Relaxed structures from a DFT study of SiH3Cl adsorbed on Si-terminated tetragonal WSi2(112) precovered with 12.1 F per nm²

They can include metastable forms and reference structures, such as a clean host or a free molecule. Learned potentials proposed many of the starting structures, and made any amorphous part.

A slab (ClF15H3Si61W24), relaxed in rev-vdW-DF2 with the first 48 atoms held:
104
Lattice="12.8777 0 0 -3.2607 9.6582 0 0 0 27.5" pbc="T T F"
Si 3.079 3.092 6
Si 9.518 3.092 6
Si -0.154 6.311 6
Si 6.285 6.311 6
Si 3.051 9.531 6
Si 9.49 9.531 6
Si 5.51 2.3 6.67
Si 11.949 2.3 6.67
Si 2.276 5.519 6.67
Si 8.715 5.519 6.67
Si -0.957 8.739 6.67
Si 5.482 8.739 6.67
W 1.479 1.485 7.322
W 7.918 1.485 7.322
W 4.685 4.705 7.322
W 11.124 4.705 7.322
W 1.451 7.924 7.322
W 7.89 7.924 7.322
Si 3.887 0.671 7.973
Si 10.326 0.671 7.973
Si 0.654 3.89 7.973
Si 7.093 3.89 7.973
Si 3.86 7.109 7.973
Si 10.299 7.109 7.973
Si 3.085 3.098 8.643
Si 9.524 3.098 8.643
Si -0.148 6.317 8.643
Si 6.29 6.317 8.643
Si 3.057 9.537 8.643
Si 9.496 9.537 8.643
W 5.493 2.283 9.294
W 11.932 2.283 9.294
W 2.26 5.503 9.294
W 8.699 5.503 9.294
W -0.973 8.722 9.294
W 5.465 8.722 9.294
Si 1.462 1.468 9.946
Si 7.901 1.468 9.946
Si 4.668 4.688 9.946
Si 11.107 4.688 9.946
Si 1.435 7.907 9.946
Si 7.874 7.907 9.946
Si 3.893 0.676 10.616
Si 10.332 0.676 10.616
Si 0.66 3.896 10.616
Si 7.099 3.896 10.616
Si 3.866 7.115 10.616
Si 10.304 7.115 10.616
W 3.047 3.084 11.196
W -0.174 6.306 11.191
W 6.282 6.298 11.216
W 3.037 9.505 11.207
W 9.482 9.521 11.233
W 9.536 3.102 11.305
Si 11.948 2.309 11.911
Si 8.725 5.508 11.895
Si 5.504 2.288 11.962
Si 2.274 5.541 11.991
Si -0.95 8.735 12.026
Si 5.465 8.737 11.986
Si 11.158 4.736 12.627
Si 7.866 1.413 12.736
Si 4.652 4.649 12.747
Si 1.482 1.457 12.803
Si 1.422 7.915 12.809
Si 7.83 7.912 12.758
W 7.167 3.919 13.147
W 10.393 0.732 13.166
W 3.956 0.768 13.194
W 0.677 3.957 13.175
W 10.295 7.122 13.19
W 3.931 7.159 13.22
Si 6.235 6.237 13.742
Si 3.048 3.137 13.763
Si -0.231 6.382 13.765
Si 3.042 9.517 13.787
Si 9.513 9.492 13.783
Si 9.366 2.918 13.972
Si -0.597 2.202 14.52
Si 8.576 5.749 14.483
F 6.218 2.973 15.045
F 2.967 5.989 15.109
F 6.193 9.427 15.104
F 10.144 3.705 15.221
Si 4.959 1.875 15.334
Si 1.554 5.067 15.326
Si 5.098 8.164 15.334
Si -2.181 7.751 15.66
F -0.957 8.797 15.845
F -0.627 2.033 16.119
F 8.396 5.675 16.075
F 0.726 6.246 16.093
F 6.016 7.169 16.224
F 4.05 2.791 16.293
F 5.601 0.896 16.426
H 8.454 1.959 16.397
F 9.457 8.504 16.383
F 4.152 8.732 16.487
F 1.876 4.129 16.571
F -1.867 6.546 16.657
Si 8.536 2.297 17.855
H 9.803 3.023 18.123
Cl 6.941 3.53 18.294
H 8.427 1.05 18.652

A slab (ClF15H3Si61W24), relaxed in rev-vdW-DF2 with the first 48 atoms held:
104
Lattice="12.8777 0 0 -3.2607 9.6582 0 0 0 27.5" pbc="T T F"
Si 3.079 3.092 6
Si 9.518 3.092 6
Si -0.154 6.311 6
Si 6.285 6.311 6
Si 3.051 9.531 6
Si 9.49 9.531 6
Si 5.51 2.3 6.67
Si 11.949 2.3 6.67
Si 2.276 5.519 6.67
Si 8.715 5.519 6.67
Si -0.957 8.739 6.67
Si 5.482 8.739 6.67
W 1.479 1.485 7.322
W 7.918 1.485 7.322
W 4.685 4.705 7.322
W 11.124 4.705 7.322
W 1.451 7.924 7.322
W 7.89 7.924 7.322
Si 3.887 0.671 7.973
Si 10.326 0.671 7.973
Si 0.654 3.89 7.973
Si 7.093 3.89 7.973
Si 3.86 7.109 7.973
Si 10.299 7.109 7.973
Si 3.085 3.098 8.643
Si 9.524 3.098 8.643
Si -0.148 6.317 8.643
Si 6.29 6.317 8.643
Si 3.057 9.537 8.643
Si 9.496 9.537 8.643
W 5.493 2.283 9.294
W 11.932 2.283 9.294
W 2.26 5.503 9.294
W 8.699 5.503 9.294
W -0.973 8.722 9.294
W 5.465 8.722 9.294
Si 1.462 1.468 9.946
Si 7.901 1.468 9.946
Si 4.668 4.688 9.946
Si 11.107 4.688 9.946
Si 1.435 7.907 9.946
Si 7.874 7.907 9.946
Si 3.893 0.676 10.616
Si 10.332 0.676 10.616
Si 0.66 3.896 10.616
Si 7.099 3.896 10.616
Si 3.866 7.115 10.616
Si 10.304 7.115 10.616
W 3.065 3.066 11.209
W -0.174 6.29 11.196
W 6.276 6.3 11.219
W 9.468 9.523 11.219
W 9.533 3.108 11.3
W 3.049 9.543 11.295
Si 11.937 2.304 11.908
Si 8.723 5.518 11.901
Si 5.488 2.3 11.998
Si 2.28 5.503 11.986
Si -0.978 8.722 11.962
Si 5.461 8.719 12.018
Si 7.938 1.507 12.538
Si 11.161 4.74 12.628
Si 1.318 7.786 12.745
Si 1.443 1.441 12.77
Si 4.649 4.655 12.765
Si 7.824 7.905 12.77
W 3.898 0.704 13.198
W 10.367 0.735 13.164
W 0.68 3.908 13.166
W 7.179 3.944 13.151
W 3.912 7.149 13.247
W 10.312 7.142 13.173
Si 6.265 6.256 13.747
Si 3.076 3.118 13.755
Si -0.192 6.265 13.82
Si 2.814 9.281 13.824
Si 9.457 9.495 13.761
Si 9.345 2.91 13.989
Si -0.596 2.183 14.511
Si 8.644 5.803 14.517
Si 5.154 1.848 15.014
F 6.674 0.861 15.12
F 6.103 3.223 15.099
F -0.433 9.293 15.095
F 6.053 9.417 15.138
F 10.136 3.678 15.239
F 2.776 6.021 15.169
Si -1.671 8.15 15.348
Si 1.669 4.75 15.373
Si 5.082 8.073 15.382
F -0.605 2.048 16.115
F 8.497 5.765 16.115
F 2.583 3.753 16.285
F 6.077 7.151 16.265
F -2.678 9.042 16.266
F 4.69 1.707 16.522
F 0.717 5.324 16.521
F -1.018 7.252 16.497
F 4.071 8.513 16.545
Cl 8.268 2.291 17.48
H 10.406 0.332 17.672
Si 9.877 1.447 18.5
H 10.896 2.506 18.7
H 9.356 0.942 19.796

A slab (ClF15H3Si61W24), relaxed in rev-vdW-DF2 with the first 48 atoms held:
104
Lattice="12.8777 0 0 -3.2607 9.6582 0 0 0 27.5" pbc="T T F"
Si 3.079 3.092 6
Si 9.518 3.092 6
Si -0.154 6.311 6
Si 6.285 6.311 6
Si 3.051 9.531 6
Si 9.49 9.531 6
Si 5.51 2.3 6.67
Si 11.949 2.3 6.67
Si 2.276 5.519 6.67
Si 8.715 5.519 6.67
Si -0.957 8.739 6.67
Si 5.482 8.739 6.67
W 1.479 1.485 7.322
W 7.918 1.485 7.322
W 4.685 4.705 7.322
W 11.124 4.705 7.322
W 1.451 7.924 7.322
W 7.89 7.924 7.322
Si 3.887 0.671 7.973
Si 10.326 0.671 7.973
Si 0.654 3.89 7.973
Si 7.093 3.89 7.973
Si 3.86 7.109 7.973
Si 10.299 7.109 7.973
Si 3.085 3.098 8.643
Si 9.524 3.098 8.643
Si -0.148 6.317 8.643
Si 6.29 6.317 8.643
Si 3.057 9.537 8.643
Si 9.496 9.537 8.643
W 5.493 2.283 9.294
W 11.932 2.283 9.294
W 2.26 5.503 9.294
W 8.699 5.503 9.294
W -0.973 8.722 9.294
W 5.465 8.722 9.294
Si 1.462 1.468 9.946
Si 7.901 1.468 9.946
Si 4.668 4.688 9.946
Si 11.107 4.688 9.946
Si 1.435 7.907 9.946
Si 7.874 7.907 9.946
Si 3.893 0.676 10.616
Si 10.332 0.676 10.616
Si 0.66 3.896 10.616
Si 7.099 3.896 10.616
Si 3.866 7.115 10.616
Si 10.304 7.115 10.616
W 3.065 3.067 11.211
W -0.175 6.289 11.198
W 6.275 6.301 11.216
W 9.469 9.523 11.216
W 9.533 3.106 11.299
W 3.049 9.543 11.302
Si 11.94 2.303 11.905
Si 8.723 5.518 11.894
Si 5.488 2.3 11.997
Si 2.279 5.504 11.987
Si -0.978 8.722 11.963
Si 5.462 8.72 12.017
Si 7.939 1.507 12.546
Si 11.155 4.732 12.646
Si 1.32 7.79 12.745
Si 1.443 1.443 12.776
Si 4.648 4.657 12.762
Si 7.825 7.903 12.77
W 7.179 3.946 13.145
W 3.9 0.706 13.204
W 10.373 0.733 13.159
W 0.678 3.911 13.171
W 10.311 7.137 13.167
W 3.916 7.154 13.253
Si 6.269 6.254 13.74
Si 3.075 3.12 13.757
Si -0.192 6.276 13.82
Si 2.809 9.28 13.844
Si 9.459 9.494 13.756
Si 9.341 2.902 13.988
Si -0.601 2.184 14.517
Si 8.649 5.792 14.507
Si 5.157 1.867 15.015
F 6.12 3.237 15.088
F -0.471 9.283 15.104
F 6.087 9.435 15.135
F 6.665 0.878 15.168
F 2.798 6.035 15.154
F 9.989 3.528 15.377
Si 1.678 4.771 15.369
Si -1.707 8.142 15.351
Si 5.127 8.079 15.37
F -0.596 2.038 16.116
F 8.507 5.757 16.105
F 6.132 7.149 16.234
F 2.585 3.778 16.287
F -2.732 9.023 16.253
F 4.68 1.786 16.524
F 0.742 5.379 16.514
F -1.085 7.208 16.489
F 4.151 8.522 16.56
H 1.452 8.556 16.782
Si 1.426 8.665 18.269
H 2.535 9.535 18.735
Cl -0.36 9.549 18.816
H 1.508 7.312 18.874

A slab (ClF15H3Si61W24), relaxed in rev-vdW-DF2 with the first 48 atoms held:
104
Lattice="12.8777 0 0 -3.2607 9.6582 0 0 0 27.5" pbc="T T F"
Si 3.079 3.092 6
Si 9.518 3.092 6
Si -0.154 6.311 6
Si 6.285 6.311 6
Si 3.051 9.531 6
Si 9.49 9.531 6
Si 5.51 2.3 6.67
Si 11.949 2.3 6.67
Si 2.276 5.519 6.67
Si 8.715 5.519 6.67
Si -0.957 8.739 6.67
Si 5.482 8.739 6.67
W 1.479 1.485 7.322
W 7.918 1.485 7.322
W 4.685 4.705 7.322
W 11.124 4.705 7.322
W 1.451 7.924 7.322
W 7.89 7.924 7.322
Si 3.887 0.671 7.973
Si 10.326 0.671 7.973
Si 0.654 3.89 7.973
Si 7.093 3.89 7.973
Si 3.86 7.109 7.973
Si 10.299 7.109 7.973
Si 3.085 3.098 8.643
Si 9.524 3.098 8.643
Si -0.148 6.317 8.643
Si 6.29 6.317 8.643
Si 3.057 9.537 8.643
Si 9.496 9.537 8.643
W 5.493 2.283 9.294
W 11.932 2.283 9.294
W 2.26 5.503 9.294
W 8.699 5.503 9.294
W -0.973 8.722 9.294
W 5.465 8.722 9.294
Si 1.462 1.468 9.946
Si 7.901 1.468 9.946
Si 4.668 4.688 9.946
Si 11.107 4.688 9.946
Si 1.435 7.907 9.946
Si 7.874 7.907 9.946
Si 3.893 0.676 10.616
Si 10.332 0.676 10.616
Si 0.66 3.896 10.616
Si 7.099 3.896 10.616
Si 3.866 7.115 10.616
Si 10.304 7.115 10.616
W 3.065 3.067 11.211
W -0.176 6.289 11.199
W 6.275 6.301 11.216
W 9.469 9.523 11.216
W 9.533 3.106 11.299
W 3.049 9.543 11.301
Si 11.94 2.303 11.904
Si 8.722 5.517 11.896
Si 5.487 2.301 11.999
Si 2.28 5.504 11.988
Si -0.978 8.722 11.963
Si 5.461 8.72 12.016
Si 7.939 1.508 12.544
Si 11.154 4.731 12.647
Si 1.32 7.789 12.744
Si 1.443 1.442 12.777
Si 4.648 4.659 12.766
Si 7.828 7.903 12.762
W 7.177 3.947 13.146
W 3.9 0.706 13.202
W 10.374 0.732 13.159
W 0.676 3.908 13.166
W 10.312 7.138 13.17
W 3.917 7.156 13.256
Si 6.269 6.256 13.743
Si 3.073 3.121 13.758
Si -0.19 6.272 13.82
Si 2.809 9.281 13.837
Si 9.46 9.495 13.755
Si 9.339 2.902 13.99
Si -0.607 2.187 14.514
Si 8.644 5.796 14.509
Si 5.157 1.86 15.018
F 6.675 0.897 15.143
F 6.098 3.242 15.102
F -0.444 9.27 15.112
F 6.132 9.424 15.114
F 2.771 6.02 15.172
Si -1.697 8.144 15.35
F 9.985 3.53 15.378
Si 1.663 4.753 15.377
Si 5.132 8.095 15.373
F -0.601 2.042 16.113
F 8.502 5.765 16.107
F 6.104 7.144 16.248
F 2.559 3.749 16.292
F -2.701 9.054 16.252
F 4.682 1.728 16.525
F 0.682 5.328 16.501
F -1.096 7.22 16.507
F 4.19 8.628 16.551
H 1.518 8.207 16.905
Si 1.721 8.059 18.374
Cl 2.977 6.445 18.701
H 2.372 9.278 18.919
H 0.426 7.792 19.048

A slab (ClF15H3Si61W24), relaxed in rev-vdW-DF2 with the first 48 atoms held:
104
Lattice="12.8777 0 0 -3.2607 9.6582 0 0 0 27.5" pbc="T T F"
Si 3.079 3.092 6
Si 9.518 3.092 6
Si -0.154 6.311 6
Si 6.285 6.311 6
Si 3.051 9.531 6
Si 9.49 9.531 6
Si 5.51 2.3 6.67
Si 11.949 2.3 6.67
Si 2.276 5.519 6.67
Si 8.715 5.519 6.67
Si -0.957 8.739 6.67
Si 5.482 8.739 6.67
W 1.479 1.485 7.322
W 7.918 1.485 7.322
W 4.685 4.705 7.322
W 11.124 4.705 7.322
W 1.451 7.924 7.322
W 7.89 7.924 7.322
Si 3.887 0.671 7.973
Si 10.326 0.671 7.973
Si 0.654 3.89 7.973
Si 7.093 3.89 7.973
Si 3.86 7.109 7.973
Si 10.299 7.109 7.973
Si 3.085 3.098 8.643
Si 9.524 3.098 8.643
Si -0.148 6.317 8.643
Si 6.29 6.317 8.643
Si 3.057 9.537 8.643
Si 9.496 9.537 8.643
W 5.493 2.283 9.294
W 11.932 2.283 9.294
W 2.26 5.503 9.294
W 8.699 5.503 9.294
W -0.973 8.722 9.294
W 5.465 8.722 9.294
Si 1.462 1.468 9.946
Si 7.901 1.468 9.946
Si 4.668 4.688 9.946
Si 11.107 4.688 9.946
Si 1.435 7.907 9.946
Si 7.874 7.907 9.946
Si 3.893 0.676 10.616
Si 10.332 0.676 10.616
Si 0.66 3.896 10.616
Si 7.099 3.896 10.616
Si 3.866 7.115 10.616
Si 10.304 7.115 10.616
W 3.049 3.092 11.196
W -0.173 6.298 11.207
W 6.283 6.293 11.221
W 3.04 9.499 11.197
W 9.512 3.09 11.256
W 9.475 9.525 11.27
Si 5.507 2.277 11.945
Si 8.717 5.521 11.874
Si 11.954 2.293 11.991
Si 2.269 5.542 11.985
Si -0.941 8.732 12.024
Si 5.47 8.718 11.968
Si 7.887 1.448 12.738
Si 1.506 1.513 12.698
Si 4.648 4.655 12.711
Si 11.106 4.658 12.772
Si 1.437 7.913 12.81
Si 7.865 7.925 12.762
W 7.132 3.91 13.13
W 10.341 0.711 13.159
W 3.977 0.762 13.185
W 0.71 4.001 13.217
W 10.293 7.106 13.196
W 3.954 7.152 13.21
Si 6.289 6.196 13.743
Si 9.489 3.049 13.847
Si 3.062 3.096 13.768
Si -0.229 6.409 13.753
Si 3.073 9.519 13.762
Si 9.669 9.483 13.818
Si 8.856 5.43 14.466
Si 11.793 1.556 14.955
F 6.204 2.995 15.021
F -0.199 2.963 15.11
F 3.171 6.012 15.113
F 6.063 9.505 15.094
Si 5.01 1.817 15.325
Si 1.695 5.23 15.311
Si 5.126 8.129 15.307
Si -2.155 7.588 15.686
F -1.009 8.701 15.952
F 8.627 5.343 16.061
F 0.98 6.449 16.105
F 6.225 7.226 16.106
H 8.739 2.469 16.217
F 4.07 2.643 16.337
F 5.793 0.892 16.378
F 11.476 1.306 16.499
F 1.926 4.212 16.516
F 9.452 8.167 16.494
F 4.168 8.501 16.526
F -1.705 6.322 16.567
Si 8.758 2.553 17.721
H 9.922 3.376 18.136
H 8.805 1.176 18.274
Cl 7.016 3.474 18.32

A slab (ClF15H3Si61W24), relaxed in rev-vdW-DF2 with the first 48 atoms held:
104
Lattice="12.8777 0 0 -3.2607 9.6582 0 0 0 27.5" pbc="T T F"
Si 3.079 3.092 6
Si 9.518 3.092 6
Si -0.154 6.311 6
Si 6.284 6.311 6
Si 3.051 9.531 6
Si 9.49 9.531 6
Si 5.51 2.3 6.67
Si 11.949 2.3 6.67
Si 2.276 5.52 6.67
Si 8.715 5.52 6.67
Si -0.957 8.739 6.67
Si 5.482 8.739 6.67
W 1.479 1.485 7.322
W 7.918 1.485 7.322
W 4.685 4.705 7.322
W 11.124 4.705 7.322
W 1.451 7.924 7.322
W 7.89 7.924 7.322
Si 3.887 0.671 7.973
Si 10.326 0.671 7.973
Si 0.654 3.89 7.973
Si 7.093 3.89 7.973
Si 3.86 7.109 7.973
Si 10.298 7.109 7.973
Si 3.085 3.098 8.643
Si 9.524 3.098 8.643
Si -0.148 6.317 8.643
Si 6.29 6.317 8.643
Si 3.057 9.537 8.643
Si 9.496 9.537 8.643
W 5.493 2.283 9.294
W 11.932 2.283 9.294
W 2.26 5.503 9.294
W 8.699 5.503 9.294
W -0.973 8.722 9.294
W 5.465 8.722 9.294
Si 1.462 1.468 9.946
Si 7.901 1.468 9.946
Si 4.668 4.688 9.946
Si 11.107 4.688 9.946
Si 1.435 7.907 9.946
Si 7.874 7.907 9.946
Si 3.893 0.676 10.616
Si 10.332 0.676 10.616
Si 0.66 3.896 10.616
Si 7.099 3.896 10.616
Si 3.866 7.115 10.616
Si 10.304 7.115 10.616
W 3.065 3.067 11.21
W -0.175 6.289 11.199
W 6.275 6.301 11.216
W 9.469 9.523 11.216
W 9.533 3.106 11.299
W 3.049 9.543 11.302
Si 11.94 2.303 11.905
Si 8.723 5.518 11.894
Si 5.488 2.3 11.997
Si 2.279 5.504 11.987
Si -0.977 8.722 11.963
Si 5.462 8.72 12.016
Si 7.939 1.506 12.546
Si 11.155 4.731 12.647
Si 1.32 7.79 12.744
Si 1.444 1.443 12.776
Si 4.648 4.657 12.763
Si 7.826 7.904 12.769
W 7.179 3.947 13.145
W 3.9 0.707 13.204
W 10.373 0.732 13.159
W 0.678 3.911 13.171
W 10.311 7.137 13.167
W 3.916 7.153 13.253
Si 6.27 6.254 13.74
Si 3.075 3.119 13.757
Si -0.192 6.276 13.821
Si 2.808 9.278 13.842
Si 9.46 9.494 13.756
Si 9.341 2.902 13.989
Si -0.601 2.183 14.517
Si 8.649 5.792 14.507
Si 5.161 1.865 15.016
F 6.118 3.239 15.088
F -0.473 9.281 15.106
F 6.09 9.431 15.135
F 6.666 0.882 15.168
F 2.798 6.035 15.155
F 9.988 3.528 15.378
Si 1.679 4.77 15.37
Si -1.708 8.14 15.352
Si 5.127 8.078 15.371
F -0.596 2.038 16.116
F 8.506 5.758 16.105
F 6.127 7.145 16.236
F 2.587 3.777 16.287
F -2.737 9.019 16.253
F 4.683 1.785 16.525
F 0.742 5.377 16.515
F -1.088 7.205 16.49
F 4.15 8.525 16.559
H 1.456 8.537 16.78
Si 1.408 8.652 18.266
H 2.524 9.505 18.747
Cl -0.372 9.567 18.78
H 1.459 7.3 18.877

A slab (F15Si60W24), relaxed in rev-vdW-DF2 with the first 48 atoms held:
99
Lattice="12.8777 0 0 -3.2607 9.6582 0 0 0 27.5" pbc="T T F"
Si 3.079 3.092 6
Si 9.518 3.092 6
Si -0.154 6.311 6
Si 6.285 6.311 6
Si 3.051 9.531 6
Si 9.49 9.531 6
Si 5.51 2.3 6.67
Si 11.949 2.3 6.67
Si 2.276 5.519 6.67
Si 8.715 5.519 6.67
Si -0.957 8.739 6.67
Si 5.482 8.739 6.67
W 1.479 1.485 7.322
W 7.918 1.485 7.322
W 4.685 4.705 7.322
W 11.124 4.705 7.322
W 1.451 7.924 7.322
W 7.89 7.924 7.322
Si 3.887 0.671 7.973
Si 10.326 0.671 7.973
Si 0.654 3.89 7.973
Si 7.093 3.89 7.973
Si 3.86 7.109 7.973
Si 10.299 7.109 7.973
Si 3.085 3.098 8.643
Si 9.524 3.098 8.643
Si -0.148 6.317 8.643
Si 6.29 6.317 8.643
Si 3.057 9.537 8.643
Si 9.496 9.537 8.643
W 5.493 2.283 9.294
W 11.932 2.283 9.294
W 2.26 5.503 9.294
W 8.699 5.503 9.294
W -0.973 8.722 9.294
W 5.465 8.722 9.294
Si 1.462 1.468 9.946
Si 7.901 1.468 9.946
Si 4.668 4.688 9.946
Si 11.107 4.688 9.946
Si 1.435 7.907 9.946
Si 7.874 7.907 9.946
Si 3.893 0.676 10.616
Si 10.332 0.676 10.616
Si 0.66 3.896 10.616
Si 7.099 3.896 10.616
Si 3.866 7.115 10.616
Si 10.304 7.115 10.616
W 3.065 3.066 11.209
W -0.176 6.289 11.198
W 6.276 6.301 11.217
W 9.469 9.523 11.218
W 9.533 3.108 11.298
W 3.049 9.544 11.297
Si 11.939 2.302 11.906
Si 8.722 5.519 11.897
Si 5.488 2.302 11.997
Si 2.279 5.502 11.985
Si -0.977 8.723 11.963
Si 5.462 8.719 12.017
Si 7.94 1.509 12.543
Si 11.154 4.732 12.646
Si 1.32 7.788 12.742
Si 1.443 1.441 12.775
Si 4.648 4.657 12.765
Si 7.826 7.905 12.772
W 7.177 3.948 13.147
W 3.902 0.706 13.201
W 10.371 0.733 13.16
W 0.677 3.908 13.169
W 3.912 7.15 13.247
W 10.315 7.14 13.174
Si 6.266 6.259 13.745
Si 3.075 3.117 13.754
Si -0.188 6.27 13.82
Si 2.815 9.281 13.826
Si 9.459 9.494 13.76
Si 9.34 2.904 13.989
Si -0.604 2.184 14.517
Si 8.643 5.801 14.512
Si 5.166 1.852 15.018
F 6.684 0.887 15.142
F 6.104 3.236 15.101
F -0.425 9.295 15.09
F 2.786 6.03 15.156
F 6.054 9.42 15.151
Si -1.665 8.153 15.347
F 9.991 3.539 15.371
Si 1.679 4.759 15.371
Si 5.084 8.073 15.385
F -0.602 2.041 16.116
F 8.493 5.767 16.11
F 2.598 3.766 16.279
F 6.07 7.142 16.265
F -2.671 9.05 16.258
F 4.69 1.719 16.523
F 0.733 5.342 16.518
F -1.012 7.255 16.494
F 4.064 8.513 16.539
